DFT results

Task: estimate the r2SCAN+rVV10 + spin-orbit coupling result for Nb on Hf's site in free-standing monolayer 1T-HfSe2 (remark: such values missed their lab check).
Answer: E(+/0) - E_VBM 0.08 eV, E_CBM - E(+/0) 0.70 eV, ε(+1/0) − E_vac -5.63 eV, E(0/−) - E_VBM 0.55 eV, E_CBM - E(0/−) 0.23 eV and ε(0/-1) − E_vac -5.16 eV

Task: estimate the r²SCAN result for the point defect Va_O in beta-Ga2O3 (C2/m) (in its lowest form at each charge) (remark: its two charges lie on unlike sites or axes; not checked against measurements).
Answer: E(2+/0) - E_VBM 1.80 eV, shift per unit pressure of the (+2/0) defect level measured from the valence band edge, ET − EV -23 meV/GPa and d[EC − ε(+2/0)]/dP 68 meV/GPa

Task: estimate the HISS result for the point defect Co_Si in 4H-CSi (on the hexagonal site of Si, net spin 0 μB at charge +1 and 1 μB at charge 0) (remark: this method missed its lab check).
Answer: E(+/0) - E_VBM 0.85 eV and E_CBM - E(+/0) 2.83 eV

Q: What does r2SCAN with HSE06 band edges + a polaron self-interaction correction give for the point defect Y_Al in α-AlF3 (R-3c) (remark: less sure for a partly filled d or f shell; the host's gap may be too narrow)?
A: The E(+/0) - E_VBM is 1.92 eV and the E_CBM - E(+/0) is 8.60 eV.

Q: What does r2SCAN with HSE06 band edges give for Si on N's site in wurtzite GaN (P63mc) (remark: an unsure finite-size correction; the host's gap may be too narrow; this method missed its lab check)?
A: The E(5+/2+) - E_VBM is 0.67 eV and the E_CBM - E(5+/2+) is 2.55 eV.

Q: What does HSE06 give for the Ge vacancy in free-standing puckered monolayer GeSe (remark: the carrier is lower when delocalised; one charge is never the lowest in HSE06 (negative U); an unsure charge correction; such values missed their lab check)?
A: The E(2+/+) - E_VBM is -0.04 eV, the E_CBM - E(2+/+) is 1.94 eV and the ε(+2/+1) − E_vac is -5.15 eV.

Q: What does HSE06 give for the (Va_O + Va_O) complex in OZn (net spin 0 μB at charge +2 and 1 μB at charge +1) (remark: one charge is never the lowest (negative U))?
A: The E(2+/+) - E_VBM is 2.05 eV and the E_CBM - E(2+/+) is 0.50 eV.

Q: What does r2SCAN+rVV10 + spin-orbit coupling give for SH on Se's site in free-standing monolayer InSe (remark: a shallow level, mostly set by the cell's size; depends on the cell's size; one charge is never the lowest in HSE06 (negative U); such values missed their lab check)?
A: The E(+/0) - E_VBM is 1.60 eV, the E_CBM - E(+/0) is 0.45 eV and the ε(+1/0) − E_vac is -4.64 eV.

Q: What does HSE06 give for the (N_i + Si_Hf) complex in monoclinic HfO2 (in its lowest form at each charge) (remark: not checked against measurements)?
A: The E(2+/+) - E_VBM is 2.35 eV, the shift per unit pressure of the (+2/+1) defect level measured from the valence band edge, ET − EV is -6 meV/GPa and the d[EC − ε(+2/+1)]/dP is 6 meV/GPa.

Q: What does DD-RSH-CAM give for the point defect Si_i in trigonal Te (P3_121) (remark: an unsure finite-size correction; a lower state may be missing; spin-orbit coupling matters here, and is left out; a charge may not be stable; this method missed its lab check)?
A: The E(2+/0) - E_VBM is 0.13 eV and the E_CBM - E(2+/0) is 0.31 eV.

Task: estimate the HSE06 result for the point defect Ni_Si in Si (in its lowest form at each charge) (remark: the spin is unsure).
Answer: E(+/0) - E_VBM 0.12 eV, shift per unit pressure of the (+1/0) defect level measured from the valence band edge, ET − EV -11 meV/GPa and d[EC − ε(+1/0)]/dP -7 meV/GPa
As measured, Si (Fd-3m) has a defect level above the valence band of 0.16 eV (single crystal, for Ni, donor (0/+), activation enthalpy, p-type, DLTS Arrhenius plot).

Task: estimate the HSE06 result for the point defect Ag_i in alpha-Al2O3 (R-3c) (remark: a lower state may be missing; the guest may have taken a host atom's site; less sure for a partly filled d or f shell; a charge may not be stable; the carriers may be the host's own; the host's gap may be too narrow; this method missed its lab check).
Answer: E(4+/3+) - E_VBM 0.18 eV and E_CBM - E(4+/3+) 7.93 eV

Q: What does DD-RSH-CAM give for the point defect Sn_B in c-BN (remark: this method missed its lab check)?
A: The E(+/0) - E_VBM is 6.35 eV and the E_CBM - E(+/0) is 0.19 eV.

Task: estimate the DD-RSH-CAM result for Br on the As site in AlAs (remark: a charge may not be stable).
Answer: E(2+/+) - E_VBM 1.70 eV, E_CBM - E(2+/+) 0.53 eV, E(+/0) - E_VBM 1.88 eV and E_CBM - E(+/0) 0.35 eV

Q: What does r2SCAN with HSE06 band edges give for the point defect Mo_Al in ordered Sc0.125Al0.875N (Cm) (an ordered alloy, on the 2a site with 4 N neighbours at a mean 1.91 Å) (remark: less sure for a partly filled d or f shell; a charge may not be stable; the host's gap may be too narrow)?
A: The E(−/2−) - E_VBM is 5.21 eV and the E_CBM - E(−/2−) is 0.13 eV.

Q: What does HSE06 give for the point defect Bi_In in c-In2O3 (on the In site with 6 O neighbours at a mean 2.19 Å, net spin 0 μB at charge +2 and 1 μB at charge +1, in a metastable form at charge +2)?
A: The E(2+/+) - E_VBM is 1.70 eV and the E_CBM - E(2+/+) is 0.91 eV.